First-principles data

Calculations on sodium diffusion via vacancies in Ta2AlC [P6_3/mmc, no. 194] (substituting for Al, as a complex with a vacant Al site) with PBEsol on r²SCAN geometries (remark: the same calculation in r2SCAN missed its lab check) yield an activation energy of diffusion at a fixed vacancy concentration of 0.95 eV.

With PBEsol on r²SCAN geometries, we obtain for Y migration by the vacancy mechanism in TaN [P-6m2] (on Ta's site, paired with a vacancy of Ta) (remark: the same calculation in r2SCAN missed its lab check) an activation energy of diffusion at a fixed vacancy concentration of 3.02 eV.

Calculations on iridium diffusion via vacancies in titanium nitride (TiN) [Fm-3m, no. 225] (substituting for Ti, as a complex with a vacant Ti site) with RPBE on r²SCAN geometries (remark: the same calculation in r2SCAN missed its lab check) yield an activation energy of diffusion at a fixed vacancy concentration of 3.05 eV.

Calculations on Zn migration by the vacancy mechanism in Mo3Al [Pm-3n] (on Mo's site, paired with a vacancy of Mo) with DFT (r2SCAN) (remark: this method missed its lab check; an upper bound) yield an activation energy of diffusion at a fixed vacancy concentration of 2.56 eV.

With DFT (r2SCAN), we obtain for scandium diffusion via vacancies in tungsten disilicide (WSi2) [I4/mmm, no. 139] (substituting for W, as a complex with a vacant W site) (remark: this method missed its lab check; may not be converged with the cell's size; an upper bound) an activation energy of diffusion at a fixed vacancy concentration of 6.74 eV.

Calculations on lanthanum diffusion via vacancies in trimolybdenum silicide (Mo3Si) [Pm-3n, no. 223] (substituting for Mo, as a complex with a vacant Mo site) with RPBE on r²SCAN geometries (remark: the same calculation in r2SCAN missed its lab check) yield an activation energy of diffusion at a fixed vacancy concentration of 1.67 eV.

With DFT (r2SCAN), we obtain for lanthanum diffusion via vacancies in niobium nitride (NbN) [P-6m2, no. 187] (substituting for Nb, as a complex with a vacant Nb site) (remark: this method missed its lab check) an activation energy of diffusion at a fixed vacancy concentration of 1.87 eV.

With PBEsol on r²SCAN geometries, we obtain for Na migration by the vacancy mechanism in IrO2 [P42/mnm] (on Ir's site, paired with a vacancy of Ir) (remark: the same calculation in r2SCAN missed its lab check; a structure wasn't relaxed in its final electronic state; a saddle isn't fully relaxed) an activation energy of diffusion at a fixed vacancy concentration of 3.90 eV.